Calculated properties

HfO₂(001) (monoclinic, clean surface), O atom (in C3H7O; bonded to C, and to Hf of the surface; accepting an H bond from O) of reacted iPrOH (split into C3H7O (on Hf) and H (on O)), surface coverage 0.95 nm⁻² | PBEsol ΔSCF on r2SCAN+rVV10 geometries (remark: not checked against measurements; the surface is metastable, as it has a lower form; other products may be lower) | oxygen 1s core-level binding-energy shift relative to O bonded to H and C in gaseous iPrOH: -1.78 eV